MgSnSeO6 (P312, no. 149)
functional: r2SCAN+D3(BJ)
formation energy from the elements: -1.53 eV atom⁻¹

Pb3HgSTe3 (R3m, no. 160)
functional: PET-MAD-S 1.6 (machine-learned potential)
formation energy from the elements: -0.43 eV atom⁻¹

ZnLaPt (P4/nmm, no. 129)
functional: MACE-MPA-0 (machine-learned potential)
formation energy from the elements: -0.87 eV atom⁻¹

AgMg2GaS4 (I-42m)
functional: DFT-HSE06
formation energy from the elements: -1.09 eV atom⁻¹

GaVO4 (gallium vanadate) (F-43m, no. 216)
functional: RPA@r2SCAN
formation energy from the elements: -2.13 eV atom⁻¹

HfV2Ga4 (I4/mmm, no. 139)
functional: WC
remark: doubtful: it includes the strain energy of another functional's geometry
formation energy from the elements: -0.39 eV atom⁻¹

Ti3ZnC2 MAX phase
functional: MS-B86bl
formation energy from the elements: -0.72 eV atom⁻¹

Ag2PbSeTe2 (Cmc21)
functional: PET-OMat-S (machine-learned potential)
formation energy from the elements: -0.11 eV atom⁻¹

NdSF (Cmme, no. 67)
functional: DFT-PBEsol
formation energy from the elements: -3.01 eV atom⁻¹

SrCaO2 (P4/mmm, no. 123), 3 + 3 superlattice
functional: DFT-r2SCAN
formation energy from the elements: -3.10 eV atom⁻¹

Pt3SeS5 (P3m1)
functional: rVV10
formation energy from the elements: -0.44 eV atom⁻¹

H-phase Ti2AlN
functional: DFT-r2SCAN
formation energy from the elements: -1.30 eV atom⁻¹

Ca2OTe (P4/nmm, no. 129)
functional: DFT-PBEsol
formation energy from the elements: -2.34 eV atom⁻¹

ZnNi2Cu3 (P6/mmm, no. 191)
functional: DFT-PBEsol
formation energy from the elements: 0.13 eV atom⁻¹

CaNb2Ru3 (P4/mmm, no. 123)
functional: rev-vdW-DF2
formation energy from the elements: -0.18 eV atom⁻¹

Ga2AlN2Sb (Cm, no. 8)
functional: DFT-HSE06
formation energy from the elements: -0.31 eV atom⁻¹

B3N2P (P3m1, no. 156)
functional: BEEF-vdW
formation energy from the elements: -0.42 eV atom⁻¹

CoAsTe (Pmn2_1, no. 31)
functional: DFT-HSE06
remark: doubtful: it includes the strain energy of another functional's geometry
formation energy from the elements: -0.25 eV atom⁻¹

Ti2ZrAl5 (I4/mmm, no. 139)
functional: PET-OMAD-S (machine-learned potential)
formation energy from the elements: -0.47 eV atom⁻¹

NaScCdH6 (P-6, no. 174)
functional: DFT-r2SCAN
formation energy from the elements: -0.23 eV atom⁻¹

Cu2HgSnSeSTe2 (P1, no. 1)
functional: DFT-r2SCAN
formation energy from the elements: -0.26 eV atom⁻¹

SrPtZn (P-6m2, no. 187)
functional: DFT-r2SCAN
formation energy from the elements: -0.76 eV atom⁻¹

BaSrHf2O6 (Imm2, no. 44)
functional: DFT-HSE06
formation energy from the elements: -3.45 eV atom⁻¹

CsOsF6 (R-3m)
functional: optB86b-vdW
remark: doubtful: it includes the strain energy of another functional's geometry
formation energy from the elements: -2.22 eV atom⁻¹

TaRu3AlZn (I4/mmm, no. 139)
functional: MACE-MPA-0 (machine-learned potential)
formation energy from the elements: -0.43 eV atom⁻¹

PdCuAl2 (Fm-3m, no. 225)
functional: rSCAN
formation energy from the elements: -0.55 eV atom⁻¹

LaPtSbO6 (P312, no. 149)
functional: MACE-MPA-0 (machine-learned potential)
formation energy from the elements: -1.95 eV atom⁻¹

MoCu2Ni (P4/mmm)
functional: BLYP
remark: doubtful: it includes the strain energy of another functional's geometry
formation energy from the elements: 0.41 eV atom⁻¹

VTaO4 (I4_1md, no. 109)
functional: DFT-HSE06
formation energy from the elements: -2.92 eV atom⁻¹

ZnTlAlSeS2Te (P1, no. 1)
functional: DFT-r2SCAN
formation energy from the elements: -0.68 eV atom⁻¹

SrGe2Br6 (C2/m, no. 12)
functional: rVV10
formation energy from the elements: -1.37 eV atom⁻¹

AuInTeSe (P1, no. 1)
functional: r2SCAN+D4
remark: doubtful: it includes the strain energy of another functional's geometry
formation energy from the elements: -0.32 eV atom⁻¹